LDA (VWN) run on fluorite-type NiSi2, (1 1 1) face, 6.2 Å film (remark: doubtful: it includes the strain energy of another functional's geometry) finished: surface formation energy = 1.3 J/m2
DFT (PBEsol) run on wurtzite ZnTe (P6_3mc), neutral H interstitial defect (H_i), 36-atom cell finished: largest displacement of a host atom = 0.881 angstrom
PET-OMat-S+D3(BJ) (machine-learned potential) run on beta-HgS (F-43m) finished: Hill shear modulus = 17.13 GPa, Hill-averaged Young's modulus = 46.66 GPa, elastic tensor component C11 = 68.49 GPa, elastic tensor component C12 = 50.23 GPa, elastic tensor component C44 = 26.07 GPa, polycrystalline Poisson's ratio ν (Hill average) = 0.362; vs lab value: C11 81.3 GPa (cubic), C12 62.2 GPa (cubic), C44 26.4 GPa (β, 300 K)
DFT (PBEsol) run on InGaAlAs3 (Pmm2) finished: theoretical widest gap in the density of states around EF = 0.458 eV, theoretical energy gap between occupied and unoccupied states = 0.458 eV
DFT (PBE) run on InGaAlP3 (P3m1), under +1% of biaxial strain in the (0001) plane (on the ordered crystal's own axes) finished: theoretical widest gap in the density of states around EF = 1.090 eV, theoretical energy gap between occupied and unoccupied states = 1.090 eV
DFT-LDA run on ε-InSe, nanosheet, 3 layers finished: valence band maximum below the vacuum level = 5.7 eV
DFT (PBEsol) run on rutile GeO2 (P42/mnm), (100) surface, 11.1 Å film finished: E_vac − E_CBM = 6.3 eV
PET-OMAD-S (machine-learned potential) run on HfZrN2 (Pmmn), (1 0 0) face, 4.7 Å film finished: surface formation energy = 2.5 J/m2
DFT (PBEsol) run on NaLiAu2Ge2 (Imm2), neutral Au vacancy, 24-atom cell finished: mean outward displacement of first-shell atoms from the defect site = 0.037 angstrom, largest displacement of a host atom = 0.165 angstrom
DFT (PBEsol) run on Mn3Ge (Pm-3m), neutral vacancy on the Ge sublattice (VGe), 32-atom cell, Mn-rich finished: formation energy = 3.6 eV
HSE06@PBE run on Ge3STe2 (Cm), neutral Te vacancy (site 2 of 2), 24-atom cell finished: theoretical widest gap in the density of states around EF = 0.639 eV, theoretical energy gap between occupied and unoccupied states = 0.639 eV
DFT-LDA run on strontianite (SrCO3) (Pnma), (0 1 0) face, 10.3 Å film (remark: doubtful: it includes the strain energy of another functional's geometry) finished: surface formation energy = 0.9 J/m2
PET-OMat-S (machine-learned potential) run on HfNI, neutral vacancy on the Hf sublattice (VHf) in a sheet, under -2% of biaxial strain in its plane, 24-atom cell, from the pure elements finished: formation energy = 8.7 eV
DFT (PBEsol) run on In3GaAs2Sb2 (Pm), neutral Cu interstitial defect (Cu_i), 32-atom cell finished: average DOS within approximately ±0.4 eV of the Fermi level = 0.386 states/eV per atom
HSE06@PBE run on MgGeSSe (R3m) finished: theoretical widest gap in the density of states around EF = 1.485 eV, theoretical energy gap between occupied and unoccupied states = 1.485 eV
vdW-DF run on YNbSe4 (P2/m), nanosheet, 1 layer (remark: doubtful: it includes the strain energy of another functional's geometry) finished: formation enthalpy = -1.1 eV/atom
DFT (PBEsol) run on CuPt-ordered In2AsSb, (11-20) face, 8.9 Å film finished: average nearest-neighbor distance = 2.675 angstrom, geometric slab thickness excluding atomic radii = 7.675 angstrom, min. internuclear distance = 2.622 angstrom
DFT-LDA run on Ni2Ag3 (C2/m), (1 0 0) face, 3.8 Å film finished: average DOS within approximately ±0.2 eV of the Fermi level = 1.275 states/eV per atom, spin polarization around the Fermi energy = -72.75 %, highest spin magnetic moment among all atomic sites = 0.506 μ_B
PBE+D3(BJ) run on In2SeS (R3m) finished: directional harmonic mean hole mass ⟨1/mh*⟩⁻¹ = 0.212 m_e, Hill shear modulus = 15.66 GPa, Hill-averaged Young's modulus = 39.63 GPa, elastic tensor component C11 = 69.54 GPa, elastic tensor component C12 = 22.41 GPa
DFT (PBEsol) run on PtNi3Al4 (R3), Ga-on-Al substitution (GaAl) (next to 6 Al, 6 Ni and 1 Pt), 6.25% Ga (remark: doubtful) finished: average DOS within approximately ±0.4 eV of the Fermi level = 0.261 states/eV per atom
DFT (PBEsol) run on Ta3Cr2NbC6 (Pmm2) finished: formation enthalpy = -0.4 eV/atom
DFT (PBEsol) run on beta-Si3N4 (P6_3/m), C-on-N substitution (CN) (site 2 of 2), 1 in 16 finished: substitution energy E_sub = 3.8 eV
DFT (PBEsol) run on RhCo (R-3m), (11-20) face, 5.2 Å film finished: magnetic moment = 1.4 μB/atom
revPBE run on CaAl2PbSi (P3m1) (remark: doubtful: it includes the strain energy of another functional's geometry) finished: formation enthalpy = -0.1 eV/atom
DFT (PBEsol) run on HfZr4N5 (Immm), (0 1 0) face, 4.5 Å film finished: surface formation energy = 1.7 J/m2
WC run on Si2CGe (Pmn2_1), (1 0 0) face, 3.4 Å film finished: E_vac − E_CBM = 4.0 eV
DFT-LDA run on In2Al3Sb5 (R3m), (11-20) surface, 6.7 Å film (remark: doubtful: it includes the strain energy of another functional's geometry) finished: surface formation energy = 0.6 J/m2
PBE0@PBE run on BiSbTe3 (C2/m), nanosheet, 2 layers finished: E_vac − E_CBM = 4.0 eV
r2SCAN meta-GGA run on CuRu3 (Pm-3m), (1 1 1) face, 4.3 Å film finished: average DOS within approximately ±0.2 eV of the Fermi level = 0.813 states/eV per atom, spin polarization around the Fermi energy = 16.25 %, highest spin magnetic moment among all atomic sites = 0.501 μ_B
rVV10 run on WMo3S4Te4 (P3m1), Fe substituting for Mo (site 1 of 3), 1 in 9 finished: substitution energy E_sub = 2.0 eV
PET-OMat-S (machine-learned potential) run on Ta2Nb2As4SbP3 (Cm) finished: Hill shear modulus = 76.02 GPa, Hill-averaged Young's modulus = 188.6 GPa, ω_max(Γ) of the simulation cell = 322.7 1/cm, ΔE_mix vs. Cm TaNbAs2P2 and Cm TaNbAs2Sb2 = 3.472 meV atom⁻¹
DFT (PBEsol) run on GaAlO3 (R3m), (11-20) surface, 9.2 Å film finished: E_vac − E_CBM = 4.6 eV